Computed values

r²SCAN run on InSc₅Te₄ (space group I4/m, no. 87), under an applied pressure of 0.5 GPa finished: cell volume per atom = 25.4 A^3/atom
r²SCAN run on Hf₂PbBaO₆ (space group Pmm2, no. 25) (remark: doubtful) finished: hole effective mass (harmonic mean over directions) = 1.608 mₑ
SCAN run on TiPbAs₂O₈ (space group C2/m, no. 12) finished: median photon energy hν for optical transitions = 7.064 eV
PET-MAD-S 1.6 (machine-learned potential) run on NbHf₄C₄ (space group I4/m, no. 87) finished: ΔH_f = -0.97 eV/atom
PET-OMat-S (machine-learned potential) run on Zn₂LaGeSb (space group P4/nmm, no. 129) finished: lowest q = 0 optical phonon frequency ν_opt (minus sign if imaginary) = 33.47 cm⁻¹
SevenNet-0+D3(BJ) (machine-learned potential) run on AsOF (space group P2₁/c, no. 14) finished: cell volume per atom = 15.8 A^3/atom
PBEsol run on ZnSiPAs (space group Cc, no. 9) finished: hole effective mass (harmonic mean over directions) = 0.209 mₑ, Voigt–Reuss–Hill shear modulus = 49.53 GPa, E_Hill = 124.1 GPa, isotropic Poisson ratio (VRH) = 0.253, polycrystalline longitudinal elastic wave velocity v_l = 6.016 km s⁻¹
rev-vdW-DF2 run on PtZrSe3Te (space group Pm), -0.75% uniaxial strain along [001] finished: calculated band gap = 0.00 eV